Computed values

[r2SCAN+SOC] RhPdSe3 (R-3): density of states within about 0.2 eV of the Fermi level = 0.578 states/eV per atom
[BEEF-vdW] ordered TaW0.5Mo0.5 (110) surface (P4/mmm), film 6.8 angstroms in thickness: work function = 4.91 eV
[PBEsol+DMFT] T′-phase CuLa2O4: largest lasting moment of a d shell in the paramagnet = 0.152 μB, largest instantaneous moment of a d shell = 0.728 μB
[LDA] Ge2SiC (Pm), neutral Ge monovacancy (VGe) (site 2 of 6), 24-atom supercell, elemental reference states (remark: doubtful: it includes the strain energy of another functional's geometry): formation energy = 0.71 eV
[GGA-PBEsol] Ta4NbV3C8 (Pmm2), neutral C vacancy (site 3 of 6), 32-atom cell: density of states within about 0.4 eV of the Fermi level = 0.432 states/eV per atom
[GGA-PBEsol] TaAsO5 (P4/n): formation energy = -2.06 eV/atom
[MACE-MPA-0 (machine-learned potential)] La2Sr2O5 (Cmce): bulk modulus = 100 GPa
[WC] PtRu (R-3m), neutral Pt monovacancy (VPt), periodic cell with 32 atoms: density of states within about 0.4 eV of the Fermi level = 1.295 states/eV per atom
[r2SCAN+D3(BJ)-ATM] B2 AlRh (Pm-3m), Nb substitutional on Al (NbAl), 1 out of 16: substitution energy = 2.33 eV
[r²SCAN] MgCa2S3 (P-3m1), Sb substitutional on Mg (SbMg), 1 out of 4 (remark: doubtful: the moment doesn't fit the electron count, so bands are partly filled on this k-mesh): net spin moment of the cell = 0.739 μB, largest spin moment on one atom = 0.226 μB
[HSE] ordered Mg0.5Zn0.5Se (Cm): computed widest gap near the Fermi level = 2.905 eV, computed gap between filled and empty levels = 2.905 eV
[SCAN] ordered In0.2Al0.8P0.6Sb0.4 (Cm), As substitutional on P (AsP) (site 3 of 3), 1 out of 9: computed widest gap near the Fermi level = 1.250 eV, computed gap between filled and empty levels = 1.250 eV
[r²SCAN] Sn3Si4C3 (Cm): formation energy = 0.37 eV/atom
[N12] beta-ZrSi (Cmcm): density of states within about 0.4 eV of the Fermi level = 0.342 states/eV per atom
[r²SCAN] In2Au5Pd (Pbam): density of states within about 0.4 eV of the Fermi level = 0.336 states/eV per atom
[HSE] InZnScY (110) surface (F-43m), film 5.0 angstroms in thickness: computed band gap = 0.00 eV